Compound	Symmetry	Case	Functional	Result
orthorhombic AgRhSnS4	No. 74	for T = 300 K	r²SCAN	a-axis lattice thermal conductivity 4.7 W m-1 K-1; lattice thermal conductivity along [010] 4.6 W m-1 K-1; lattice thermal conductivity along the c axis 4.2 W m-1 K-1
trigonal GeSi	No. 164	for T = 300 K	r²SCAN	a-axis lattice thermal conductivity 73 W m-1 K-1; lattice thermal conductivity along [010] 73 W m-1 K-1; lattice thermal conductivity along the c axis 52 W m-1 K-1
monoclinic K2ZrGe2O7	No. 15	for T = 300 K	r²SCAN	κ_lat 2.1 W m-1 K-1; isotopically pure lattice thermal conductivity 2.1 W m-1 K-1; lattice thermal conductivity at a grain size of 100 nm 1.9 W m-1 K-1; lattice contribution to the thermal diffusivity 0.95 mm²/s; volumetric specific heat at constant volume 2.22 MJ/(m³ K); specific-heat-weighted anharmonic phonon linewidth in percent of frequency 3.1
CuAu-ordered Ga2SbAs	No. 115	for T = 600 K	r2SCAN+rVV10	κ_lat 12 W m-1 K-1; isotopically pure lattice thermal conductivity 12 W m-1 K-1; lattice thermal conductivity at a grain size of 100 nm 6.1 W m-1 K-1; lattice contribution to the thermal diffusivity 7.3 mm²/s; volumetric specific heat at constant volume 1.61 MJ/(m³ K); specific-heat-weighted anharmonic phonon linewidth in percent of frequency 1.4